- amorphous In-Ga-Zn oxide (In:Ga:Zn = 1:3:6), Zn atom (neighbours O at 1.90, 2.00 and 2.00 Å; nearest metal Zn at 2.84 Å; 1.88 Å from the defect) at an O vacancy (charge +1; the missing O was bonded to 1 Ga and 3 Zn; nearest metals Zn at 1.7 Å, Zn at 1.9 Å, Zn at 2.2 Å, Zn at 2.9 Å and Ga at 2.9 Å): r2SCAN (remark: not checked against measurements; a learned potential made the glass; the isotropic part lacks core polarization; this form is never the stable one in HSE06) ⁶⁷Zn isotropic hf coupling 104 MHz, smallest-magnitude principal value of the ⁶⁷Zn hyperfine tensor 97.0 MHz, intermediate-magnitude principal value of the ⁶⁷Zn hyperfine tensor 100 MHz, ⁶⁷Zn hyperfine principal value (largest in magnitude) 115 MHz